Within ωB97M-V//r²SCAN+rVV10, the reaction MoO2Br* + H2 → MoHOBr(OH)* on (0001) face of AlN with NH2 on three quarters of the surface aluminum atoms and NH3 on the remainder, after MoO2Br2 converts one N-H* site to N-MoO2Br* with loss of HBr (lateral cell area: 1.00 nm²) (remark: not checked against measurements; the adsorbed and transition states count from slightly different forms of the surface; the polar slab has an unscreened field; the precursor's own reaction is doubtful; the reference surface relaxed to a lower form) is found to have an energy barrier with respect to the adsorbed state of 1.64 eV.
Within rev-vdW-DF2//r²SCAN+rVV10, the reaction Ru(EtCp)2 → C14H17Ru* + H* (by C-H scission; Ru(EtCp)2 = bis(ethylcyclopentadienyl)ruthenium) at a full inhibitor layer of aniline (bound by aniline → C6H6N* + H*; 2.7 per nm²), less one molecule per cell, on NiSi(010) (bare, space group Pnma, shortest axis b) (lateral cell area: 1.13 nm²) (remark: not checked against measurements; crowded by its periodic images; the slab has a lower form) is found to have an energy barrier with respect to the adsorbed state of 1.30 eV.
The reaction Ru(EtCp)* + H2 → RuH* + EtCpH on hydroxylated monoclinic ZrO2(-111), with 4.5 bridging OH per nm², carrying the product of O-H* + Ru(EtCp)(dmpd) → O-Ru(EtCp)* + Hdmpd (lateral cell area: 1.33 nm²) was studied in ωB97M-V//r²SCAN+rVV10 (remark: not checked against measurements; a barrierless path may exist; from a constrained structure, not a true saddle; includes a rearrangement of the surface), where its energy barrier with respect to the adsorbed state equals 0.30 eV.
Within optB88-vdW//r²SCAN+rVV10, the reaction Ru(PhEt)(Et-chd) → RuC8H12* + C8H10* (Ru(PhEt)(Et-chd) = (1-ethyl-1,4-cyclohexadiene)(ethylbenzene)ruthenium) on bare Cu(111) (1.48 nm² cell) (remark: r2SCAN+rVV10 missed its lab check on barriers; an approximate top, which may be no true saddle) is found to have an energy barrier with respect to the adsorbed state of 0.78 eV and a transition-state energy referenced to the reactants at infinite separation of -0.33 eV.
The reaction Ru(acac)2(CO)2 → C12H13O6Ru* + H* (by C-H scission; Ru(acac)2(CO)2 = bis(acetylacetonato)dicarbonylruthenium) on clean platinum (111) surface (lateral cell area: 1.67 nm²) was studied in RPBE//r²SCAN+rVV10 (remark: r2SCAN+rVV10 missed its lab check on barriers; the adsorbed molecule has a nearly broken bond), where its energy barrier with respect to the adsorbed state equals 1.12 eV.
Within optB88-vdW//r²SCAN+rVV10, the reaction Mo(MeCp)(CO)2(NO) → Mo(MeCp)(CO)(NO)* + CO (Mo(MeCp)(CO)2(NO) = dicarbonyl(methylcyclopentadienyl)(nitrosyl)molybdenum) on amorphous WO3 with 4.1 OH/nm² (model of the native oxide on W) (lateral cell area: 1.46 nm²) (remark: r2SCAN+rVV10 missed its lab check on barriers; a lower path may exist; one patch of a glass that a learned potential made) is found to have an energy barrier with respect to the adsorbed state of 1.31 eV and a transition-state energy referenced to the reactants at infinite separation of 0.32 eV.
The reaction Ru(dmbd)(CO)3 → Ru(dmbd)(CO)2* + CO (Ru(dmbd)(CO)3 = tricarbonyl(2,3-dimethylbutadiene)ruthenium) on hydroxylated m-HfO2(-111) (2.3 terminal OH/nm², 2.3 bridging OH/nm²) (lateral cell area: 1.31 nm²) was studied in HSE06-D3(BJ)//r²SCAN+rVV10 (remark: r2SCAN+rVV10 missed its lab check on barriers), where its energy barrier with respect to the adsorbed state equals 1.52 eV and its transition-state energy referenced to the reactants at infinite separation equals 0.39 eV.
The reaction butanal → C4H7O* + H* (by C-H scission, on the surface's metal atoms) on bare cubic TaN(100), distorted (lateral cell area: 1.54 nm²) was studied in rev-vdW-DF2//r²SCAN+rVV10 (remark: r2SCAN+rVV10 missed its lab check on barriers; a bond of the adsorbed molecule is much longer than in the gas; a lower path may exist; a structure isn't fully relaxed; its electronic state is in doubt; the ideal slab's distortion is peculiar to this cell), where its energy barrier with respect to the adsorbed state equals 1.06 eV.
Within ωB97M-V//r²SCAN+rVV10, the reaction Ge-H* + Si2H6 → Ge-SiH3* + SiH4 on germanium (100) surface, 2×1 dimer reconstruction, with one hydrogen atom on each dimer atom (lateral cell area: 1.28 nm²) (remark: r2SCAN+rVV10 missed its lab check on barriers; other bonds change too) is found to have an energy barrier with respect to the adsorbed state of 2.55 eV and a transition-state energy referenced to the reactants at infinite separation of 2.04 eV.
The reaction O-H* + Ru(C6H6)(chd) → O-Ru(C6H6)(chd·H)* (Ru(C6H6)(chd) = (benzene)(1,3-cyclohexadiene)ruthenium) on TiN(111) capped by 1 ML O in the next-layer N positions, with one in three O bearing H (lateral cell area: 0.93 nm²) was studied in rev-vdW-DF2//r²SCAN+rVV10 (remark: r2SCAN+rVV10 missed its lab check on barriers; a lower path may exist; the saddle may be that of another motion), where its energy barrier with respect to the adsorbed state equals 1.53 eV and its transition-state energy referenced to the reactants at infinite separation equals 0.71 eV.
Within optB88-vdW//r²SCAN+rVV10, the reaction Si-H* + RuO4 → Si-(RuO4·H)* on (101)-oriented α-cristobalite SiO2 with surface Si–H species at an areal density of 4.9 nm⁻² (lateral cell area: 1.63 nm²) (remark: r2SCAN+rVV10 missed its lab check on barriers; a lower, reacted state exists) is found to have an energy barrier with respect to the adsorbed state of 0.44 eV.
Within rev-vdW-DF2//r²SCAN+rVV10, the reaction Mo(cht)(CO)2* + H2 → Mo(cht)(CO)2(H2) (which leaves the surface) on Cu2O(100) with 5.6 bridging OH per nm² (a model of copper's native oxide), carrying the product of Mo(cht)(CO)3 → Mo(cht)(CO)2* + CO (lateral cell area: 1.43 nm²) (remark: not checked against measurements; the reference surface relaxed to a lower form) is found to have an energy barrier with respect to the adsorbed state of 0.81 eV, a transition-state energy referenced to the reactants at infinite separation of 0.72 eV, a ΔE_rxn (separated reactants → adsorbed products) of 0.21 eV, an overall energy change of reaction from isolated reactants to isolated products of 0.86 eV and a by-product desorption energy of 0.65 eV.
The reaction Hf(OtBu)4 → Hf(OtBu)3* + OtBu* (with one of the surface's OH pulled off it and onto the Hf in the product's settled form; Hf(OtBu)4 = tetrakis(tert-butoxo)hafnium) on a-InGaZnO4 with a surface OH coverage of 6.9 per nm² (lateral cell area: 2.33 nm²) was studied in ωB97M-V//r²SCAN+rVV10 (remark: r2SCAN+rVV10 missed its lab check on barriers; a lower path may exist; includes a rearrangement of the surface; one patch of a glass that a learned potential made; the adsorbed molecule has a nearly broken bond; the slab has a lower form), where its energy barrier with respect to the adsorbed state equals 1.66 eV.
The reaction MoO2Cl2 → MoO2Cl* + Cl* on La2O3(0001) (hexagonal, hydroxylated, 10.0 OH/nm²) (lateral cell area: 1.20 nm²) was studied in HSE06-D3(BJ)//r²SCAN+rVV10 (remark: r2SCAN+rVV10 missed its lab check on barriers; a higher saddle may lie on the way; an unconfirmed saddle; includes a surface proton's move; other bonds change too; the slab has a lower form; the surface has many forms, and lower ones may exist), where its energy barrier with respect to the adsorbed state equals 0.08 eV.
Within rev-vdW-DF2//r²SCAN+rVV10, the reaction Hf(NMe2)4 → Hf(NMe2)3* + NMe2* (Hf(NMe2)4 = tetrakis(dimethylamido)hafnium) on bare Ir(111) (1.02 nm² cell) (remark: r2SCAN+rVV10 missed its lab check on barriers; crowded by its periodic images; the saddle may be that of another motion) is found to have an energy barrier with respect to the adsorbed state of 0.76 eV and a transition-state energy referenced to the reactants at infinite separation of -2.62 eV.
Within r²SCAN+rVV10, the reaction N-H* + RuCp2 → N-Ru(C5H5)* + CpH (RuCp2 = bis(cyclopentadienyl)ruthenium) on (0001)-oriented β-Si3N4 surface functionalized with chlorine at 6.0 atoms/nm² and NH at 6.0 groups/nm² (lateral cell area: 1.50 nm²) (remark: this method missed its lab check on barriers; a higher saddle may lie on the way) is found to have an energy barrier with respect to the adsorbed state of 4.89 eV and a transition-state energy referenced to the reactants at infinite separation of 4.45 eV.
Within HSE06-D3(BJ)//r²SCAN+rVV10, the reaction Si-H* + Hf(NEtMe)4 → Si-Hf(NEtMe)3* + HNEtMe (Hf(NEtMe)4 = tetrakis(ethylmethylamido)hafnium) on silicon (100)-(2×1) surface in which every dimer carries one NH2 group and one hydrogen atom (NH2 always on the same side of the row) (lateral cell area: 1.18 nm²) (remark: r2SCAN+rVV10 missed its lab check on barriers; a lower path may exist; crowded by its periodic images) is found to have an energy barrier with respect to the adsorbed state of 1.02 eV and a transition-state energy referenced to the reactants at infinite separation of -0.02 eV.
The reaction C4H9S* → C4H8 + SH* at a full inhibitor layer of butanethiol (bound by BuSH → C4H9S* + H*; 2.5 per nm²) on clean (100)-oriented TiC surface (lateral cell area: 1.21 nm²) was studied in RPBE//r²SCAN+rVV10 (remark: r2SCAN+rVV10 missed its lab check on layers' densities and losses), where its barrier height equals 1.26 eV.
Within r²SCAN+rVV10, the reaction O-H* + MoO2(acac)2 → O-MoO2(acac)* + Hacac (MoO2(acac)2 = bis(acetylacetonato)dioxomolybdenum) at a full inhibitor layer of bis(dimethylamino)dimethylsilane (bound by SiMe2(NMe2)2 + H* → SiC4H12N* + C2H7N; 1.8 per nm²) on a-Al2O3 with a surface OH coverage of 7.2 per nm² (lateral cell area: 1.11 nm²) (remark: not checked against measurements; a higher saddle may lie on the way; an unconfirmed saddle; crowded by its periodic images; one patch of a glass that a learned potential made; the slab has a lower form) is found to have an energy barrier with respect to the adsorbed state of 0.81 eV.
Within rev-vdW-DF2//r²SCAN+rVV10, the reaction C3H9OSi* + H* → C3H10OSi at a full inhibitor layer of (dimethylamino)trimethylsilane (bound by SiMe3(NMe2) + H* → SiC3H9* + C2H7N; 2.8 per nm²) on wurtzite CoO(0001) with 5.7 bridging OH per nm² (a model of cobalt's native oxide) (1.40 nm² cell) (remark: r2SCAN+rVV10 missed its lab check on layers' densities and losses; the saddle may be that of another motion; this method nearly closes the oxide's gap) is found to have a barrier height of 0.87 eV.
The reaction O-H* + MoO2Cl2 → O-MoO2Cl* + HCl on GaN(0001) with 3/4 ML OH and 1/4 ML H2O on the top-layer Ga atoms (lateral cell area: 1.05 nm²) was studied in rev-vdW-DF2//r²SCAN+rVV10 (remark: r2SCAN+rVV10 missed its lab check on barriers; a lower path may exist; includes a rearrangement of the surface; other bonds change too; the polar slab has an unscreened field; the slab has a lower form), where its energy barrier with respect to the adsorbed state equals 1.03 eV.
The reaction C5H7O2* + H2O → Hacac + OH* at a full inhibitor layer of acetylacetone (enol) (bound by Hacac → C5H7O2* + ½ H2; 2.7 per nm²) on clean cobalt (0001) surface (lateral cell area: 1.47 nm²) was studied in r²SCAN+rVV10 (remark: this method missed its lab check on layers' densities and losses; a higher saddle may lie on the way), where its energy barrier with respect to the adsorbed state equals 0.85 eV and its transition-state energy referenced to the reactants at infinite separation equals 0.45 eV.
Within RPBE//r²SCAN+rVV10, the reaction C3H7O* + H2O → iPrOH + OH* at a full inhibitor layer of isopropanol (bound by iPrOH → C3H7O* + ½ H2; 3.8 per nm²) on clean ruthenium (0001) surface (lateral cell area: 1.57 nm²) (remark: r2SCAN+rVV10 missed its lab check on layers' densities and losses; a lower path may exist; a structure isn't fully relaxed; includes a rearrangement of the surface) is found to have an energy barrier with respect to the adsorbed state of 0.57 eV.
Within rev-vdW-DF2//r²SCAN+rVV10, the reaction N-H* + Mo(PhEt)2 → N-Mo(PhEt)(PhEt·H)* (Mo(PhEt)2 = bis(ethylbenzene)molybdenum) on a-Si2N2O surface with 1.7 NH2 nm⁻², 3.4 OH nm⁻² and 3.4 NH nm⁻² (lateral cell area: 1.18 nm²) (remark: r2SCAN+rVV10 missed its lab check on barriers; a lower path may exist; crowded by its periodic images; its edge-sharing tetrahedra may be unusually reactive; one patch of a glass that a learned potential made; the slab has a lower form) is found to have an energy barrier with respect to the adsorbed state of 2.22 eV and a transition-state energy referenced to the reactants at infinite separation of 1.41 eV.